{"formula": "orthorhombic Cu6Pd5Pt", "sg": "Cmmm, No. 65", "case": "(010) face, t_film = 18.9 Å", "xc": "HSEsol", "calculated band-gap energy [eV]": 0.0}
{"formula": "Fe4Pt4Ni5", "sg": "P-1", "case": "neutral Pt-on-Fe antisite, 26-atom cell", "xc": "DFT-r2SCAN", "average DOS within approximately ±0.4 eV of the Fermi level [states/eV per atom]": 0.627, "spin polarization near EF [%]": -54.08, "total spin magnetic moment of the cell [Bohr magnetons]": 33.01, "maximum site-projected spin moment [Bohr magnetons]": 3.319}
{"formula": "Ba2ZnAl", "sg": "R3m", "xc": "DFT-r2SCAN", "average DOS within approximately ±0.2 eV of the Fermi level [states/eV per atom]": 1.022, "Fermi-surface average of vF [10⁵ m/s]": 2.526}
{"formula": "monoclinic UNa2S3", "sg": "C2/m, No. 12", "case": "(010) face, t_film = 5.9 Å", "xc": "DFT-r2SCAN", "remark": "doubtful", "ionization potential [eV]": 3.6}
{"formula": "triclinic Zn3Mg3S5Se", "sg": "P1, No. 1", "xc": "DFT-r2SCAN", "CBM effective mass [mₑ]": 0.23}
{"formula": "MgV2O4", "sg": "Imma", "case": "Sb substituting for Mg, 1 in 4", "xc": "DFT-HSE06", "remark": "doubtful: it includes the strain energy of another functional's geometry", "substitution energy [eV]": 6.9}
{"formula": "tetragonal Nb3Ti2N5", "sg": "I4/mmm, No. 139", "xc": "DFT (LDA)", "remark": "doubtful: it includes the strain energy of another functional's geometry", "heat of formation [eV atom⁻¹]": -1.9}
{"formula": "Ti2CoIn", "sg": "C2/m", "xc": "r²SCAN+rVV10", "heat of formation [eV atom⁻¹]": -0.3}
{"formula": "monoclinic Mg2B", "sg": "C2/m, No. 12", "case": "S_B, site fraction 1/18", "xc": "HISS", "average DOS within approximately ±0.4 eV of the Fermi level [states/eV per atom]": 0.248}
{"formula": "orthorhombic Al4P3As", "sg": "Pmm2, No. 25", "xc": "DFT-PBEsol", "calculated widest band gap in the vicinity of the Fermi level [eV]": 1.215, "calculated ε(lowest unoccupied) − ε(highest occupied) [eV]": 1.215}
{"formula": "hexagonal UK2F6", "sg": "P-62m, No. 189", "case": "(10-10) face, t_film = 22.7 Å", "xc": "DFT-r2SCAN", "net magnetic moment μ [μ_B/atom]": 0.2}
{"formula": "rhombohedral Cd4KAs3", "sg": "R-3m, No. 166", "case": "Se_As (8-fold site), site fraction 1/12", "xc": "PET-OMat-S (machine-learned potential)", "substitution energy [eV]": -0.7}
{"formula": "tetragonal Sn6Co4Y", "sg": "I-42m, No. 121", "xc": "PET-OMat-S (machine-learned potential)", "Hill shear modulus [GPa]": 51.85, "VRH Young's modulus [GPa]": 132.9, "C11 [GPa]": 184.5, "C12 [GPa]": 50.12, "C13 [GPa]": 59.66, "C33 [GPa]": 205.1}
{"formula": "cubic AlRhRuSi", "sg": "F-43m, No. 216", "case": "(110) face, t_film = 8.3 Å", "xc": "DFT-r2SCAN", "γ_surf [J m⁻²]": 1.7}
{"formula": "orthorhombic GaIn3P3Sb", "sg": "Amm2, No. 38", "xc": "PET-OMat-S (machine-learned potential)", "Hill shear modulus [GPa]": 30.14, "VRH Young's modulus [GPa]": 76.13, "VRH Poisson's ratio": 0.263, "Vickers hardness HV from an empirical formula [GPa]": 4.551, "longitudinal acoustic velocity (polycrystalline average) [km/s]": 4.426, "shear sound speed (polycrystalline) [km/s]": 2.509}
{"formula": "hexagonal Ga3Ba2Si", "sg": "P-6m2, No. 187", "xc": "BLYP", "calculated band-gap energy [eV]": 0.0}